We ran r2SCAN+rVV10 on the reaction O-H* + SbBr3 → O-SbBr2* + HBr (first ligand exchange) on OH-terminated α-cristobalite SiO$_2$(101), 4.9 single SiOH/nm² (surface cell area 1.63 nm²) and found that its H-Br distance at the transition state (a bond that the reaction forms) is 1.63 Å, its Sb-O distance at the transition state (a bond that the reaction forms) is 2.05 Å, its O-H distance at the transition state (a bond that the reaction breaks) is 1.30 Å, its Sb-Br distance at the transition state (a bond that the reaction breaks) is 3.38 Å and its lower bound on the transition state's imaginary frequency is 385 cm-1.